{"formula": "Mo2RhNi", "sg": "I4/mmm", "xc": "HSE06", "calculated band gap [eV]": 0.00}
{"formula": "BaBeSnO4", "sg": "Cm", "xc": "HSE06", "calculated band gap [eV]": 4.43}
{"formula": "Ca3AlO4F", "sg": "I4/mcm", "case": "in the Sr3AlO4F lattice", "xc": "DD-r2SCANH", "calculated band gap [eV]": 6.68}
{"formula": "Y2Co2Te", "sg": "P-6m2", "xc": "HSEsol", "calculated band gap [eV]": 0.00}
{"formula": "Zr5VC6", "sg": "P-3m1", "xc": "r2SCAN", "calculated band gap [eV]": 0.00}
{"formula": "Co2HfGa", "sg": "P4/mmm", "xc": "LDA", "calculated band gap [eV]": 0.00}
{"formula": "PF5", "sg": "P6_3/mmc", "case": "under 1.5 GPa pressure", "xc": "LDA", "calculated band gap [eV]": 7.31}
{"formula": "Ca4S3Se", "sg": "P4/mmm", "xc": "HISS", "calculated band gap [eV]": 3.71}
{"formula": "Nb6C2ON3", "sg": "Cm", "case": "+1.2% biaxial strain in the (001) plane", "xc": "HSE06", "calculated band gap [eV]": 0.00}
{"formula": "BaHfP2O8", "sg": "C2/m", "xc": "HSE06", "calculated band gap [eV]": 6.82}
{"formula": "Cu2CdSnS2Se2", "sg": "C2", "case": "ε_biax = +1.5% in the (001) plane", "xc": "SOGGA", "calculated band gap [eV]": 0.00}
{"formula": "LiHS", "sg": "Ama2", "xc": "r2SCAN", "calculated band gap [eV]": 3.94}